r2SCAN meta-GGA gives hexagonal BaSr$_2$In$_6$ (space group #191) a V$_{zz}$(Sr) of 0.53 ×10²¹ V/m², a Sr quadrupolar asymmetry parameter η$_Q$ of 0.00, a magnitude of C$_Q$(Sr) of 3.87 MHz, a max. NQR freq. (Sr) of 0.645 MHz, a V$_{zz}$(In) of 7.09 ×10²¹ V/m² and an In quadrupolar asymmetry parameter η$_Q$ of 0.42.

r2SCAN meta-GGA gives monoclinic Rb$_2$ZrMo$_3$O$_{12}$ (space group #15) a V$_{zz}$(Rb) of 1.31 ×10²¹ V/m², a Rb quadrupolar asymmetry parameter η$_Q$ of 0.78, a magnitude of C$_Q$(Rb) of 4.23 MHz, a max. NQR freq. (Rb) of 2.32 MHz, a V$_{zz}$(Zr) of -4.23 ×10²¹ V/m² and a Zr quadrupolar asymmetry parameter η$_Q$ of 0.67.

r2SCAN meta-GGA gives K2Ir(IO3)6 (space group R-3) a V$_{zz}$(K) of 1.98 ×10²¹ V/m², a K quadrupolar asymmetry parameter η$_Q$ of 0.00, a magnitude of C$_Q$(K) of 2.89 MHz, a max. NQR freq. (K) of 1.44 MHz, a V$_{zz}$(I) of -56.3 ×10²¹ V/m² and an I quadrupolar asymmetry parameter η$_Q$ of 0.29.

r2SCAN meta-GGA gives rhombohedral ordered BaPd$_3$Sb$_{0.5}$As$_{0.5}$ (space group #166) a V$_{zz}$(Ba) of -2.53 ×10²¹ V/m², a Ba quadrupolar asymmetry parameter η$_Q$ of 0.00, a magnitude of C$_Q$(Ba) of 14.4 MHz, a max. NQR freq. (Ba) of 7.21 MHz, a V$_{zz}$(Sb) of -9.19 ×10²¹ V/m² and a Sb quadrupolar asymmetry parameter η$_Q$ of 0.00.

r2SCAN meta-GGA gives hexagonal Nb$_4$SnC$_2$Bi (space group #187) a V$_{zz}$(Sn) of -28.9 ×10²¹ V/m², a Sn quadrupolar asymmetry parameter η$_Q$ of 0.00, a V$_{zz}$(C) of 0.14 ×10²¹ V/m², a C quadrupolar asymmetry parameter η$_Q$ of 0.00, a V$_{zz}$(Bi) of -42.7 ×10²¹ V/m² and a Bi quadrupolar asymmetry parameter η$_Q$ of 0.00.

r²SCAN+U predicts that monoclinic Y$_2$TiVO$_6$ (space group #14) has a V$_{zz}$(Y) of -8.00 ×10²¹ V/m², an Y quadrupolar asymmetry parameter η$_Q$ of 0.60, a V$_{zz}$(Ti) of -1.34 ×10²¹ V/m², a Ti quadrupolar asymmetry parameter η$_Q$ of 0.78, a magnitude of C$_Q$(Ti) of 8.01 MHz and a max. NQR freq. (Ti) of 1.61 MHz.

r2SCAN meta-GGA predicts that tetragonal CoPt$_2$ (space group #139) has a V$_{zz}$(Co) of -6.28 ×10²¹ V/m², a Co quadrupolar asymmetry parameter η$_Q$ of 0.00, a magnitude of C$_Q$(Co) of 63.8 MHz and a max. NQR freq. (Co) of 13.7 MHz.

r2SCAN meta-GGA gives hexagonal LaAg$_2$Sn (space group #194) a V$_{zz}$(Sn) of -5.24 ×10²¹ V/m² and a Sn quadrupolar asymmetry parameter η$_Q$ of 0.00.